Simulation summary

Within r2SCAN meta-GGA, La3Ir2O [C2/c] is found to have a unscreened plasma energy of free electrons of 1.95 eV, a least unscreened plasma energy over polarisations of 1.73 eV, a lowest plasmon of 12.19 eV, a sunlight absorbed by an opaque piece of 53 %, a daylight through a 10 nm film of 32 % and a width of hyperbolic range of 0.00 eV.
Within r2SCAN meta-GGA, Zr3PtAu2Al3 [P-62m] is found to have an interband ε2 (3 eV) of 11 and an interband ε2 (5 eV) of 10.